First-principles data

r²SCAN gives RbSi₂O₅H [#33] a H NQCC (absolute value) of 0.082 MHz and a maximum hydrogen nuclear quadrupole resonance (NQR) frequency of 0.064 MHz.
r2SCAN + SOC predicts that HfFe3Co8Ga4 [R-3m] has a MCA constant of 0.20 MJ/m³, a magnetic anisotropy energy (MAE) of 0.022 meV per magnetic atom, a magnetic anisotropy field HK of 0.50 T, a magnetic hardness parameter √(K/(μ₀M_s²)) of 0.50, an upper bound on (BH)_max of 204 kJ/m³ and a spin part of the magnetisation of 1.01 T.
r²SCAN predicts that Al₂FeNb [#123] has an avg. Im ε_inter for λ from 800 to 2500 nm of 32.
r²SCAN gives AlMg₅ [#189] an unscreened intraband plasma energy of 7.28 eV, a position of the lowest plasmon resonance of 11.71 eV, a localized surface plasmon resonance quality factor −ε1/ε2 at 633 nm of 2.7, a solar energy absorption of an opaque layer of 11 %, a T_vis of a 10 nm film of 20 % and a spectral width of the hyperbolic regime of 0.00 eV.
r²SCAN gives Zn₃Pd₂La₂ [#12] a number of electrons in occupied 5d states per La atom of 2.5, a lanthanum 5d band centre (filled states only, Fermi level at zero) of -2.23 eV, a number of electrons in occupied 4f states per La atom of 0.2, a lanthanum 4f band centre (filled states only, Fermi level at zero) of -1.93 eV, a number of electrons in occupied 4d states per Pd atom of 9.4 and a palladium 4d band centre (filled states only, Fermi level at zero) of -3.48 eV.
r²SCAN predicts that In₄Au₃Ba₂Sb [#115] has an unscreened intraband plasma energy of 3.17 eV, a smallest principal value of unscreened ħω_p of 1.56 eV, a position of the lowest plasmon resonance of 10.37 eV, a localized surface plasmon resonance quality factor −ε1/ε2 at 633 nm of 0.16, a solar energy absorption of an opaque layer of 39 % and a T_vis of a 10 nm film of 27 %.
r2SCAN+rVV10 gives Na2TlYBr6 [R3] a calculated band gap of 4.18 eV.
r²SCAN gives TiCrCuSe₄ [#74] a magnetization M of 0.00 Bohr magnetons per atom.
r2SCAN+rVV10 gives copper tungsten selenide [#111] an E_f of -0.36 eV/atom.
r²SCAN gives YbGa4 [I4/mmm] a Fermi-level density of states g(EF) in the presence of SOC of 0.41 per eV per atom.
r2SCAN+rVV10 shifted to the HSE06 gap predicts that Y2CI2 [P-3m1] has a refractive index for 589 nm light polarised normal to the c axis of 2.67 and a RI at 589 nm (along c) of 2.84.
r²SCAN gives ZnAgZr₂ [#123] a bulk modulus K of 109 GPa.
r²SCAN predicts that BaSr14La [P4/mmm] has a DOS at the Fermi level of 0.84 per eV per atom.
r²SCAN predicts that Mo₆Ta₅Ti [#71] has a reflectivity (450 nm) of 50 %, a reflectivity (550 nm) of 50 %, a reflectivity (633 nm) of 52 % and a reflectivity (650 nm) of 54 %.
r²SCAN predicts that SnZr₃Sc [#2] has an elastic constant C44 of 31.8 GPa, an elastic constant C55 of 29.9 GPa, an elastic constant C66 of 39.9 GPa, an elastic constant C14 of 2.7 GPa, an elastic constant C15 of 1.5 GPa and an elastic constant C16 of 0.7 GPa.
r²SCAN predicts that ZrCu₄Se₄ [#121] has a valence-band separation Ev1 − Ev2 of 0.00 eV.
r²SCAN gives Cu₄Pt₁₅Pd [#123] a L* of 89, an a* of 0.00, a b* of 4 and a CIELAB chroma C* of 4.
r²SCAN predicts that Al₃BaSi [#107] has an interband imaginary permittivity ε″ at 0.5 eV of 31, an interband imaginary permittivity ε″ at 0.75 eV of 32, an interband imaginary permittivity ε″ at 1 eV of 26, an interband imaginary permittivity ε″ at 1.25 eV of 24, an interband imaginary permittivity ε″ at 1.5 eV of 22 and an interband imaginary permittivity ε″ at 2 eV of 27.
r²SCAN predicts that OsURbO₆ [#74] has a mean net atomic charge of Rb from Bader analysis of 0.92 e, a mean net atomic charge of U from Bader analysis of 3.00 e, a mean net atomic charge of Os from Bader analysis of 2.47 e and a mean net atomic charge of O from Bader analysis of -1.07 e.
HSE06 gives In₂BaP₂ [#11] a calculated minimum direct band gap of 0.95 eV and a calculated band gap including spin-orbit coupling of 0.95 eV.
r²SCAN predicts that CoMnCr₂ [#99] has a plasma frequency ωp of 1.98 eV, a r.m.s. Fermi speed of 2.22 ×10⁵ m/s, a resistivity–mean free path product (ρλ) of 36.6 ×10⁻¹⁶ Ω m², a minimum plasma frequency of 1.92 eV, a maximum plasma frequency of 2.00 eV and a best-axis ρλ of 35.1 ×10⁻¹⁶ Ω m².
r²SCAN predicts that Y6PdSe3S2 [C2/m] has an elastic constant C11 of 162 GPa, an elastic constant C12 of 31.0 GPa, an elastic constant C13 of 40.5 GPa, an elastic constant C22 of 139 GPa, an elastic constant C23 of 78.3 GPa and an elastic constant C33 of 125 GPa.
r²SCAN gives Sc4RhAg [F-43m] an E_f of -0.48 eV/atom.
r2SCAN+rVV10 gives LiHAt [#12] an E_f of -0.74 eV/atom.
r2SCAN+U gives RaCo₂P₂O₈ [#148] an E above hull of 0.0 meV/atom, a theoretical density of 5.39 g/cc and a heat of formation with spin-orbit effects included of -2.449 eV/atom.
r2SCAN+U shifted to the HSE06 gap predicts that Na₂CeCO₇P [#11] has a b-axis refractive index at 589 nm of 1.52, a refractive index na at 589 nm of 1.57 and a RI at 589 nm (along c) of 1.59.
r²SCAN gives huntite-type erbium aluminum borate a bulk modulus K of 208 GPa.
HSE06 predicts that Co₂Yb₃H₁₂ [#164] has a calculated band gap of 1.28 eV.
r²SCAN gives SnGaPd₄Mn₂ [#166] a number of electrons in occupied 4p states per Ga atom of 2.5, a gallium 4p band centre (filled states only, Fermi level at zero) of -3.66 eV, a number of electrons in occupied 5s states per Sn atom of 1.4, a tin 5s band centre (filled states only, Fermi level at zero) of -8.38 eV, a number of electrons in occupied 5p states per Sn atom of 3.1 and a tin 5p band centre (filled states only, Fermi level at zero) of -3.80 eV.
r²SCAN gives Fe₈TiZr₃ [#160] a mean net atomic charge of Zr from Bader analysis of 1.34 e, a mean net atomic charge of Ti from Bader analysis of 1.20 e and a mean net atomic charge of Fe from Bader analysis of -0.65 e.
r2SCAN shifted to the HSE06 gap gives SmHS [#187] (remark: 4f levels left out) a calculated blueshift of the absorption onset from the bandgap of 0.58 eV, a photon energy hν at the 10 per micron onset of direct absorption of 3.96 eV, an α_direct at λ = 589 nm of 0.00 per μm and an ideal PCE at 0.5 μm absorber thickness (direct transitions only) of 3.0 %.
r²SCAN gives yttrium sulfide fluoride [#166] a conduction-band effective mass of 0.66 m_0.